Computed values

[PBE+D3(BJ)] MoSeTe in R3m, +1.2% biaxial strain in the (0001) plane: lattice constant a = 3.429 Å, lattice constant c = 19.43 Å, density = 7.616 g/cm³, mean distance to the nearest neighbour = 2.601 Å, shortest distance from Mo to its first shell of neighbours = 2.545 Å, longest distance from Mo to its first shell of neighbours = 2.713 Å
[MACE-MPA-0 (machine-learned potential)] Ti2MnCN2 in P3m1: volume = 9.2 Å³/atom
[LDA] RuPdNi2Ge4 in Pm: volume = 14.0 Å³/atom
[PBEsol] Nb3Mo3C4 in P4mm, +1.6% biaxial strain in the (001) plane: density of states within about 0.2 eV of the Fermi level = 0.466 states/eV per atom, energy relative to the unstrained cell = 11.22 meV/atom, mean in-plane stress, positive in tension = 9.249 GPa
[PBE] TiMnRh6 in P63/mmc: lattice constant a = 5.430 Å, lattice constant c = 8.761 Å
[PBE] TaMnNiAl in F-43m: computed band gap = 0.00 eV
[PET-OMat-S (machine-learned potential)] Ni2VSi in Pmm2: volume = 11.6 Å³/atom
[PBEsol] CoFeN2 in P-4m2, +2.4% biaxial strain in the (001) plane: volume = 9.3 Å³/atom
[PET-OMat-S (machine-learned potential)] HfTaSi4 in F222 (remark: without LO-TO splitting): highest zone-center phonon frequency = 390 cm-1
[vdW-DF] Mn3CoNi4 in Cmmm, +1.6% biaxial strain in the (001) plane: net magnetic moment = 1.84 μB/atom
[PBEsol] InGa4As5 in I-4m2, -3% biaxial strain in the (110) plane, other dimensions held: computed smallest direct gap = 0.486 eV; vs measured: Ga0.8In0.2As (alloy, F-43m): band gap = 1.13 eV (film, 300 K, direct; epitaxial single crystal on (100) GaAs, n = 1e17-1e18 cm-3, electroreflectance)
[LDA] W2CSi in R-3m: volume = 12.5 Å³/atom
[PBE+D3(BJ)] WSnS4 in P-3m1: volume = 19.6 Å³/atom
[PBE] HfWSe5 in I4mm, at 1 GPa: lattice constant a = 6.836 Å, lattice constant c = 11.89 Å, density = 4.528 g/cm³, mean distance to the nearest neighbour = 2.406 Å, shortest distance from W to its first shell of neighbours = 2.333 Å, longest distance from W to its first shell of neighbours = 2.427 Å
[PET-OMAD-S (machine-learned potential)] wurtzite zinc sulfide in P63mc, started as wurtzite: energy relative to the R3m structure = 1.44 meV/atom
[HSE06] AsAl2BN4 in Pm: computed band gap = 2.22 eV